DFT results

When tetrakis(dimethylamido)hafnium adsorbed on a full inhibitor layer of butanoic acid (bound by nPrCOOH → C4H7O* + O* + ½ H2; 4.0 per nm²), less one molecule per cell, on W(110) (clean surface) (1.48 nm² surface unit cell) is calculated with transition-state theory on rev-vdW-DF2//r2SCAN+rVV10 (remark: not checked against measurements; with estimated vibrations), the Arrhenius desorption activation energy of the intact molecule at 250 °C is 0.97 eV, the log10[k_des,mol (s⁻¹)] at 150 °C is 7.5, the log10[k_des,mol (s⁻¹)] at 250 °C is 9.7 and the log10[k_des,mol (s⁻¹)] at 350 °C is 11.2.
We ran transition-state theory on r2SCAN+rVV10 on trimethoxy(propyl)silane adsorbed on amorphous HfO2 surface bearing 6.7 OH groups per nm² (1.19 nm² surface unit cell) (remark: not checked against measurements; one patch of a glass that a learned potential made) and found that its Arrhenius desorption activation energy of the intact molecule at 250 °C is 1.42 eV, its log10 of the pre-exponential factor for molecular desorption in s⁻¹ at 250 °C is 20.7, its log10[k_des,mol (s⁻¹)] at 150 °C is 3.7, its log10[k_des,mol (s⁻¹)] at 250 °C is 7.0, its log10[k_des,mol (s⁻¹)] at 350 °C is 9.2 and its log10[k_des,mol (s⁻¹)] at 450 °C is 10.7.
When (diethylamino)trimethylsilane adsorbed on methylated amorphous SiO2 with 2.8 Si-CH3/nm² and 1.4 OH/nm² (model of SiOCH) (1.45 nm² surface unit cell) is calculated with transition-state theory on ωB97M-V//r2SCAN+rVV10 (remark: not checked against measurements; one patch of a glass that a learned potential made; the slab may have a lower form), the Arrhenius desorption activation energy of the intact molecule at 250 °C is 0.78 eV, the log10[k_des,mol (s⁻¹)] at 150 °C is 9.5, the log10[k_des,mol (s⁻¹)] at 250 °C is 11.3 and the log10[k_des,mol (s⁻¹)] at 350 °C is 12.5.
We ran transition-state theory on r2SCAN+rVV10 on (cyclopentadienyl)trimethoxohafnium adsorbed on Ru(0001) (clean surface) (1.01 nm² surface unit cell) and found that its Arrhenius desorption activation energy of the intact molecule at 250 °C is 2.95 eV, its log10 of the pre-exponential factor for molecular desorption in s⁻¹ at 250 °C is 22.9, its log10[k_des,mol (s⁻¹)] at 150 °C is -12.2, its log10[k_des,mol (s⁻¹)] at 250 °C is -5.5, its log10[k_des,mol (s⁻¹)] at 350 °C is -1.0 and its log10[k_des,mol (s⁻¹)] at 450 °C is 2.3.
When bis(ethylcyclopentadienyl)ruthenium adsorbed on Mo(110) (clean surface) (1.12 nm² surface unit cell) is calculated with transition-state theory on optB88-vdW//r2SCAN+rVV10 (remark: not checked against measurements; the adsorbed molecule has a nearly broken bond), the Arrhenius desorption activation energy of the intact molecule at 250 °C is 2.97 eV, the log10[k_des,mol (s⁻¹)] at 150 °C is -16.6, the log10[k_des,mol (s⁻¹)] at 250 °C is -9.8, the log10[k_des,mol (s⁻¹)] at 350 °C is -5.2 and the log10[k_des,mol (s⁻¹)] at 450 °C is -2.0.
When MoCl5 adsorbed on a full inhibitor layer of butyltrihydroxysilane (bound by Si(nBu)(OH)3 + OH* → SiC4H11O3* + H2O; 3.6 per nm²), less one molecule per cell, on amorphous Al2O3 surface bearing 7.2 OH groups per nm² (1.11 nm² surface unit cell) is calculated with transition-state theory on optB88-vdW//r2SCAN+rVV10 (remark: not checked against measurements; one patch of a glass that a learned potential made; the reference layer relaxed to a lower form; the slab has a lower form; with estimated vibrations), the Arrhenius desorption activation energy of the intact molecule at 400 °C is 1.41 eV, the log10[k_des,mol (s⁻¹)] at 250 °C is 3.4, the log10[k_des,mol (s⁻¹)] at 400 °C is 6.5 and the log10[k_des,mol (s⁻¹)] at 550 °C is 8.4.
When RuO4 adsorbed on a full inhibitor layer of octylphosphonic acid (bound by OctPO3H2 + NH2* → PC8H18O3* + NH3; 4.3 per nm²), less one molecule per cell, on a-Si3N4 with 4.3 NH2/nm² and 4.3 NH/nm² (1.16 nm² surface unit cell) is calculated with transition-state theory on optB88-vdW//r2SCAN+rVV10 (remark: not checked against measurements; one patch of a glass that a learned potential made; the reference layer relaxed to a lower form; the slab has a lower form; with estimated vibrations), the Arrhenius desorption activation energy of the intact molecule at 250 °C is 0.35 eV, the log10[k_des,mol (s⁻¹)] at 150 °C is 11.2, the log10[k_des,mol (s⁻¹)] at 250 °C is 12.0 and the log10[k_des,mol (s⁻¹)] at 350 °C is 12.6.
We ran transition-state theory on r2SCAN+rVV10 on benzaldehyde adsorbed on Cu(111) (clean surface) (0.88 nm² surface unit cell) and found that its Arrhenius desorption activation energy of the intact molecule at 250 °C is 1.08 eV, its log10 of the pre-exponential factor for molecular desorption in s⁻¹ at 250 °C is 17.9, its log10[k_des,mol (s⁻¹)] at 150 °C is 5.0, its log10[k_des,mol (s⁻¹)] at 250 °C is 7.5, its log10[k_des,mol (s⁻¹)] at 350 °C is 9.2 and its log10[k_des,mol (s⁻¹)] at 450 °C is 10.3.